Simulation summary

| crystal | space group | method | result | lab value |
|---|---|---|---|---|
| Mo8ReS15 | Cm | r²SCAN+rVV10 | D_calc 5.64 g/cm3; signed distance to the hull of all other phases (positive above) 179 meV atom⁻¹; E_coh per atom 5.01 eV per atom | - |
| SrV4O8 | C2/m | r²SCAN+U | D_calc 3.93 g/cm3; signed distance to the hull of all other phases (positive above) 86 meV atom⁻¹ | - |
| Mo3MgF20 | P2_1/c | r²SCAN+U+rVV10 | D_calc 3.51 g/cm3; signed distance to the hull of all other phases (positive above) 61 meV atom⁻¹ | - |
| Ag2Ca5Sb | I4/mcm | r²SCAN+rVV10 | D_calc 3.81 g/cm3; signed distance to the hull of all other phases (positive above) 33 meV atom⁻¹; E_coh per atom 3.05 eV per atom; density of states at the Fermi energy 0.49 per eV per atom | - |
| Mn(AsF6)2 | R-3 | r²SCAN+U+rVV10 | D_calc 3.91 g/cm3; signed distance to the hull of all other phases (positive above) -56 meV atom⁻¹ | - |
| In6Ir4Rb | P-6m2 | r²SCAN+rVV10 | D_calc 11.24 g/cm3; signed distance to the hull of all other phases (positive above) 108 meV atom⁻¹; E_coh per atom 4.40 eV per atom; density of states at the Fermi energy 0.45 per eV per atom | - |
| LuAlO3 | P63cm | r2SCAN | D_calc 7.39 g/cm3; signed distance to the hull of all other phases (positive above) 69 meV atom⁻¹; E_coh per atom 6.81 eV per atom | LuAlO3 (perovskite, Pnma): density = 8.34 g/cm³ (single crystal) |
| ThBaS3 | Pnma | r2SCAN | D_calc 5.16 g/cm3; signed distance to the hull of all other phases (positive above) 28 meV atom⁻¹; E_coh per atom 5.75 eV per atom | - |
| Al3YC3 | P-31m | r2SCAN | D_calc 3.68 g/cm3; signed distance to the hull of all other phases (positive above) 151 meV atom⁻¹; E_coh per atom 5.68 eV per atom | - |
| KAs | Cmcm | HSE06+D3 | D_calc 3.37 g/cm3; signed distance to the hull of all other phases (positive above) 50 meV atom⁻¹ | - |
| Zr3Te | P4_2/n | r2SCAN | D_calc 7.27 g/cm3; signed distance to the hull of all other phases (positive above) 13 meV atom⁻¹; E_coh per atom 5.40 eV per atom; density of states at the Fermi energy 0.75 per eV per atom | - |
| LuPa3N4 | R-3m | r2SCAN | D_calc 13.10 g/cm3; signed distance to the hull of all other phases (positive above) 32 meV atom⁻¹; E_coh per atom 7.15 eV per atom; density of states at the Fermi energy 0.54 per eV per atom | - |